Simulation summary

At the r²SCAN level, one sulfur atom introduced into the amorphous MoN structure (in one simulation cell, at the energetically most favorable site, 2.32, 2.48, 2.71 and 2.82 Å from neighboring Mo atoms) (remark: a most stable site has a host atom moved to another place, and a lower one may have been missed; a learned potential made the glass) shows an AIM charge of S of -0.91 e, an approximate V̄_S per atom of 5.7 Å³ and a maximum host-atom displacement (N atom) of 3.06 Å.

According to HSE06 on r2SCAN geometries, Zn-site Na at a c-type TSD in ZnO (zinc oxide) (P6_3mc) (b = [0001], line direction [0001], lowest-energy core found, one defect every 10.4 Å along the line) (remark: the same calculation in r2SCAN missed its lab check in Si) has a defect–dislocation binding energy at E_F = E_V + 0.39 eV, positive for attraction of 2.90 eV and a defect–dislocation binding energy at E_F = E_V + 2.42 eV, positive for attraction of 1.42 eV.

At the r2SCAN+rVV10 level, the reaction N-H* + Ta(NtBu)(NEtMe)3 → N-Ta(NtBu)(NEtMe)2* + HNEtMe (first ligand exchange) on θ-TaN(0001) terminated by a full layer of NH at the sites of the next N layer (slab model with a 0.89 nm² lateral cell) (remark: this method missed its lab check on barriers; a higher saddle may lie on the way; crowded by its periodic images; its electronic state is in doubt) shows a barrier height referenced to the adsorbed state of 1.19 eV, an apparent barrier referenced to separated reactants of -0.24 eV and a backward barrier from the adsorbed products of 0.18 eV.

According to r²SCAN, Pd diffusion along the Cu(111)/Ti-terminated TiN(111) coincidence interface (commensurate 4:3 interface supercell, rotated 30°, TiN strained -2.4%/-2.4%) (remark: this method missed its lab check; an idealized interface; may depend on the cell's width) has a segregation energy relative to the most stable site in bulk Cu (negative = favourable) of -0.26 eV.

At the r²SCAN level, an O atom (bonded to 2 In and 2 Zn; to 2 In and 1 Zn without the defect; 3.73 Å from the defect) at an O vacancy holding one H (charge -1; as H on metal; the missing O was bonded to 2 In and 2 Zn; nearest metals In at 1.9 Å, Zn at 2.1 Å, Zn at 2.1 Å, In at 2.2 Å and Zn at 3.5 Å) in indium zinc oxide (amorphous, 1 In per 2 Zn) (remark: such values missed their lab check; a learned potential made the glass; it may ionize in a larger cell; metals trap two of the electrons, and in HSE06 such forms are almost never as stable as charge +1) shows a ¹⁷O NMR quadrupolar coupling parameter C_Q of 2.77 MHz and a quadrupole asymmetry parameter η of 0.20.

According to r2SCAN + T-matrix and Boltzmann transport, the point defect Au(i) in β-silicon nitride (q = +1, w/o free-carrier scattering, directional avg.) (remark: this method missed its lab check on dopants that give free carriers; the defect's scattering is probably a little low; this method makes the pure crystal's conductivity far too high) has a lattice contribution to the thermal conductivity at 300 K with 1 × 10¹⁷ defects per cm³ of 204 W/(m K), a lattice thermal conductivity at 300 K for a defect concentration of 1 × 10¹⁸ cm⁻³ of 199 W/(m K), a lattice thermal conductivity at 300 K for a defect concentration of 1 × 10¹⁹ cm⁻³ of 176 W/(m K), a lattice thermal conductivity at 300 K for a defect concentration of 1 × 10²⁰ cm⁻³ of 117 W/(m K) and a phonon thermal conductivity at 300 K and a defect density of 1 × 10²¹ cm⁻³ of 39.4 W/(m K).

At the RPBE ΔSCF on r2SCAN+rVV10 geometries level, an N atom (bonded to 2 C and Hf, and to Mo of the surface; one of 3 alike) of intact adsorbed Hf(NEt2)4 on bare Mo(110) (coverage 0.65 per nm²) (remark: not checked against measurements) shows a core-level N 1s binding-energy shift (relative to N bonded to 2 C and Hf in gaseous Hf(NEt2)4, after adding the adsorbate-free surface's work function) of 0.60 eV.

At the rev-vdW-DF2 level, Al(N(CH3)2)3Cl adsorbed on Al-terminated D023-ZrAl3(110) shows a shortest Al_ads–Al_surf distance of 3.04 Å, a shortest N–Al bond length between adsorbate and surface of 2.03 Å, a max. Al-N bond length (adsorbate) of 2.05 Å, a max. C-N bond length (adsorbate) of 1.50 Å and an Al-Cl bond length of the adsorbed species of 2.20 Å.

According to r2SCAN-D4//ωB97X-D3(BJ), the gas-phase ion-pair formation e⁻ + NbCl5(PMe3) → NbCl5⁻ + PMe3⁺ + e⁻ (remark: not checked against measurements) has a thermodynamic energy threshold E_thr at 0 K of 5.83 eV.

According to r2SCAN+rVV10, Y-substituted polar orthorhombic Hf0.5Zr0.5O2 with Y on 12.5% of cation sites and 3.12% of the O sites vacant to compensate it ((001) film, biaxial strain ε = +2%, one Hf14Zr14Y4O62 quasirandom cell, lowest-lying unconstrained +P to −P path found, 32 f.u.) has an average volume per cation in the transition-state structure of 35.13 Å³ and a calculated VBM–CBM gap (at the transition state) of 4.33 eV.

At the PBEsol (partly with r2SCAN force constants) + T-matrix and Boltzmann transport level, Nb on Ga's site in beta-Ga2O3 (C2/m) (octahedral Ga site, charge +1, 1 unpaired electron, no free-carrier scattering, 1e20 defects/cm³, averaged over directions) (remark: the same calculation in r2SCAN missed its lab check on dopants that give free carriers; the defect's scattering is probably a little low; leaves out scattering by the defect's spin or reorientation) shows a lattice thermal conductivity κ_L at 300 K including only the force-constant perturbation of the defect of 15.8 W/(m K).

According to r²SCAN, Ti at the Σ5 (310)[001] symmetric tilt grain boundary in fcc Al (substituting for Al, 3.96 solute atoms per nm²) has an extra boundary-normal displacement of the grains compared with the clean boundary (positive = expansion) of 0.09 Å.